Calculated properties

With r2SCAN, we obtain for Ti3AuO in Pm-3m a Bader volume averaged over Ti sites of 10.7 Å³, a Bader volume averaged over Au sites of 28.1 Å³ and a Bader volume averaged over O sites of 9.6 Å³.
Calculations on ScPdPt intermetallic in P63/mmc, no. 194 with r2SCAN yield a Bader volume averaged over Sc sites of 9.7 Å³, a Bader volume averaged over Pd sites of 18.4 Å³ and a Bader volume averaged over Pt sites of 21.0 Å³.
Calculations on Y3AgGa2 in P4/mmm with r2SCAN yield a Bader volume averaged over Y sites of 17.2 Å³, a Bader volume averaged over Ag sites of 29.1 Å³ and a Bader volume averaged over Ga sites of 29.0 Å³.
Calculations on the lanthanum ruthenium iodide La2Ru2I in P63/mmc, no. 194 with r2SCAN+rVV10 yield a Bader volume averaged over La sites of 24.4 Å³, a Bader volume averaged over Ru sites of 24.2 Å³ and a Bader volume averaged over I sites of 45.6 Å³.
Calculations on the thallium cadmium uranium telluride Tl3Cd2UTe6 in C2/m, no. 12 with r2SCAN+rVV10 yield a Bader volume averaged over Tl sites of 31.0 Å³, a Bader volume averaged over Cd sites of 20.2 Å³, a Bader volume averaged over U sites of 22.3 Å³ and a Bader volume averaged over Te sites of 39.1 Å³.
Calculations on YGeF7 in P21, no. 4 with r2SCAN yield a Bader volume averaged over Y sites of 11.8 Å³, a Bader volume averaged over Ge sites of 5.4 Å³ and a Bader volume averaged over F sites of 14.2 Å³.
With r2SCAN+rVV10, we obtain for Ag5MnTe6 in C2/m a Bader volume averaged over Ag sites of 19.5 Å³, a Bader volume averaged over Mn sites of 13.0 Å³ and a Bader volume averaged over Te sites of 30.1 Å³.
With r2SCAN, we obtain for Nb14MoIn in P4/mmm a Bader volume averaged over Nb sites of 17.7 Å³, a Bader volume averaged over Mo sites of 19.2 Å³ and a Bader volume averaged over In sites of 21.4 Å³.
With r2SCAN+rVV10, we obtain for the sodium mercury phosphide Na4HgP2 in R-3m, no. 166 a Bader volume averaged over Na sites of 11.0 Å³, a Bader volume averaged over Hg sites of 42.3 Å³ and a Bader volume averaged over P sites of 46.8 Å³.
Calculations on the strontium rhenium oxide Sr11Re4O24 in I41/a, no. 88 with r2SCAN yield a Bader volume averaged over Sr sites of 16.2 Å³, a Bader volume averaged over Re sites of 8.9 Å³ and a Bader volume averaged over O sites of 14.0 Å³.
With r2SCAN+rVV10, we obtain for 4Ha-niobium diselenide a Bader volume averaged over Nb sites of 13.7 Å³ and a Bader volume averaged over Se sites of 26.5 Å³.
With r2SCAN+rVV10, we obtain for the yttrium bismuth antimonide Y3Bi2Sb in P-3m1, no. 164 a Bader volume averaged over Y sites of 17.2 Å³, a Bader volume averaged over Bi sites of 44.4 Å³ and a Bader volume averaged over Sb sites of 43.1 Å³.
Calculations on potassium nonahydridorhenate in P-62m, no. 189 with r2SCAN yield a Bader volume averaged over K sites of 21.8 Å³, a Bader volume averaged over Re sites of 13.4 Å³ and a Bader volume averaged over H sites of 9.6 Å³.
With r2SCAN, we obtain for Sc4SiS2 in Cmcm, no. 63 a Bader volume averaged over Sc sites of 12.8 Å³, a Bader volume averaged over Si sites of 33.6 Å³ and a Bader volume averaged over S sites of 25.0 Å³.
With r2SCAN+U, we obtain for the cesium sodium chromium oxide CsNa2CrO4 in I-42m, no. 121 a Bader volume averaged over Cs sites of 32.4 Å³, a Bader volume averaged over Na sites of 9.4 Å³, a Bader volume averaged over Cr sites of 7.9 Å³ and a Bader volume averaged over O sites of 18.3 Å³.
Calculations on HfCu4Zn8 intermetallic in I4/mmm, no. 139 with r2SCAN yield a Bader volume averaged over Hf sites of 15.6 Å³, a Bader volume averaged over Cu sites of 12.8 Å³ and a Bader volume averaged over Zn sites of 13.8 Å³.